First-principles data

1. Ba₂ZnN₂ [I4/mmm], neutral Oᵢ, 25-site supercell, all Δμ = 0 relative to the elemental phases: DFT-PBEsol energy of formation -1.56 eV